| formula | symmetry | system | theory | result |
|---|---|---|---|---|
| monoclinic Ba2InPSb | No. 11 | - | SCAN | density of states N(E) averaged over approximately EF ± 0.2 eV 0.453 states/eV per atom |
| AgAu5In4Sb4 | P-1 | - | mBEEF | density of states N(E) averaged over approximately EF ± 0.4 eV 0.374 states/eV per atom |
| orthorhombic Cd4PbSe5 | No. 44 | -3% uniaxial strain along [001] | HSE06 | calculated band-gap energy 1.9 eV |
| BiO2 | Fm-3m | - | HSE06 | density of states N(E) averaged over approximately EF ± 0.4 eV 0.487 states/eV per atom |